1. Zn2SeS (P-4m2, tetragonal), SL with (m, n) = (3, 3): r2SCAN mean electron effective mass 0.16 electron masses
2. gallium vanadate (I-4, tetragonal): LDA+U mean electron effective mass 2.73 electron masses
3. HZO (Pm, monoclinic), SL with (m, n) = (1, 1): PBEsol (remark: doubtful) mean electron effective mass 1.19 electron masses
4. Cd2Ag2RbCsSe4 (P-4m2, tetragonal), SL with (m, n) = (1, 1): r2SCAN mean electron effective mass 0.19 electron masses
5. SnIrS (P21/c, monoclinic): r2SCAN+SOC mean electron effective mass 1.46 electron masses
6. zinc-blende ZnS (F-43m, cubic): r2SCAN mean electron effective mass 0.19 electron masses [experimental value: electron mass = 0.34 m_e (cubic)]
7. ScAgCdP2 (P3m1): WC mean electron effective mass 0.55 electron masses
8. Li2RbTlTeSe (Pm, monoclinic), SL with (m, n) = (2, 2): PBEsol (remark: doubtful) mean electron effective mass 0.35 electron masses
9. wurtzite MgS (P63mc): HSE06 mean electron effective mass 0.27 electron masses
10. MgSiSb2 (I-42d): LDA mean electron effective mass 0.08 electron masses
11. Al2AuKO4 (P-3m1, trigonal), SL with (m, n) = (2, 2): HLE17 mean electron effective mass 0.97 electron masses
12. Mo2CaSrO8 (I-4, tetragonal), SL with (m, n) = (1, 1): PBEsol mean electron effective mass 2.56 electron masses
13. CsKV2N4 (F-43m): SCAN mean electron effective mass 0.26 electron masses
14. GaAlSc2N4 (Pm, monoclinic), SL with (m, n) = (1, 1): AM05 mean electron effective mass 0.34 electron masses
15. Sn4SSe3 (Pm, monoclinic): r2SCAN+rVV10 mean electron effective mass 0.24 electron masses
16. BiK2SbS2Te2 (Pm, monoclinic), SL with (m, n) = (3, 3): PBEsol mean electron effective mass 0.18 electron masses
17. BaAlSnH (P3m1): r2SCAN mean electron effective mass 0.35 electron masses
18. Ba2ZrTiO6 (P4/mmm), 1 + 1 superlattice: LDA (remark: doubtful) mean electron effective mass 0.66 electron masses
19. MgSr2H6 (P-3m1, trigonal): LMBJ mean electron effective mass 0.50 electron masses
20. Pt2SnZrS2Se6 (Pm, monoclinic), SL with (m, n) = (2, 2): r2SCAN+D3(BJ) mean electron effective mass 0.58 electron masses
21. La2SeSF2 (P21/m, monoclinic), SL with (m, n) = (2, 2): PBEsol mean electron effective mass 0.44 electron masses
22. ZnCdTaN3 (Cm), 2 + 2 superlattice: r2SCAN mean electron effective mass 0.63 electron masses
23. wolframite-type magnesium molybdate: PBEsol mean electron effective mass 1.80 electron masses
24. BiCsTe2 (R3m, rhombohedral): HSE06 mean electron effective mass 0.16 electron masses
25. Al2Si2SbP (Pc, monoclinic), SL with (m, n) = (2, 2): r2SCAN mean electron effective mass 0.37 electron masses
26. YLuH2ClI3 (P3m1), 2 + 2 superlattice: HSE06+D3 mean electron effective mass 1.14 electron masses
27. Cs6TeSe5 (P31m): mBJ (remark: doubtful) mean electron effective mass 0.52 electron masses
28. AuAgBa4O4F2 (C2/m, monoclinic): HSE06 (remark: doubtful) mean electron effective mass 0.88 electron masses
29. Cs2TeSeS4 (P1, triclinic): r2SCAN mean electron effective mass 1.07 electron masses
30. IrSnSe (P21/c): r2SCAN+SOC mean electron effective mass 1.84 electron masses
31. Lu2H2ClI3 (P3m1): MGGAC mean electron effective mass 0.91 electron masses
32. Na2GeO3 (Cmc21): HSE06 mean electron effective mass 0.43 electron masses